Crystal & Case & Theory & Remark & H-H bond length in the molecule [Å] & Largest displacement of an atom of the sheet [Å] & Net spin moment [μB] \\
\hline
one H2 molecule on free-standing monolayer h-BN with a divacancy & in its physisorption well & r2SCAN+rVV10 & the molecule can also react with the sheet & 0.745 & 0.03 & 0.00 \\